amorphous SiO2 with 4.1 OH per nm², bis(ethylcyclopentadienyl)ruthenium adsorbed on a full inhibitor layer of HCOOH (bound by HCOOH + OH* → CHO2* + H2O; 4.1 per nm²), 1.45 nm² cell / transition-state theory on r2SCAN+rVV10 (remark: not checked against measurements; one patch of a glass that a learned potential made; the slab has a lower form; with estimated vibrations) / activation energy for molecular desorption from the Arrhenius equation at 250 °C: 0.75 eV / log₁₀ of the Arrhenius prefactor for desorption of the intact molecule, in s⁻¹, at 250 °C: 18.2 / lg(k_des/s⁻¹), molecular desorption, T = 150 °C: 9.2 / lg(k_des/s⁻¹), molecular desorption, T = 250 °C: 11.0 / lg(k_des/s⁻¹), molecular desorption, T = 350 °C: 12.1
bare W(110), HfCl4 adsorbed on a full inhibitor layer of N,N-dimethylaniline (bound by PhNMe2 → C8H10N* + ½ H2; 2.0 per nm²), less one molecule per cell,, 1.48 nm² cell / transition-state theory on r2SCAN+rVV10 (remark: not checked against measurements; with estimated vibrations) / activation energy for molecular desorption from the Arrhenius equation at 250 °C: 3.47 eV / log₁₀ of the Arrhenius prefactor for desorption of the intact molecule, in s⁻¹, at 250 °C: 18.3 / lg(k_des/s⁻¹), molecular desorption, T = 150 °C: -23.0 / lg(k_des/s⁻¹), molecular desorption, T = 250 °C: -15.1 / lg(k_des/s⁻¹), molecular desorption, T = 350 °C: -9.7